{"formula": "Cr-substituted GaN in the layered hexagonal phase, kept flat, with Cr at 16.7% cation-site occupancy", "case": "stress-free, one quasi-random Ga40Cr8N48 cell", "xc": "r2SCAN", "remark": "not checked against measurements", "lattice constant a [Å]": 3.348, "lattice constant c [Å]": 4.553}
{"formula": "layered hexagonal phase of ZnO containing sodium at 8.33% and aluminum at 8.33% of the cation sites, constrained to stay flat", "case": "stress-free, one quasi-random Zn40Na4Al4O48 cell", "xc": "r2SCAN", "remark": "not checked against measurements", "lattice constant a [Å]": 3.445, "lattice constant c [Å]": 4.391}